Computed values

[GW (G₀W₀@r²SCAN)] Rb2Te5 (space group C2/m): calculated bandgap energy = 0.96 eV
[HSE06 hybrid DFT] RbLiFeBr4 (space group I-4): calculated bandgap energy = 3.66 eV
[HSE06 hybrid DFT] Ba3MnUS6 (space group R-3c): calculated bandgap energy = 2.21 eV
[r2SCAN meta-GGA] Ba3Ga4Ge4 (space group C2/m): calculated bandgap energy = 0.00 eV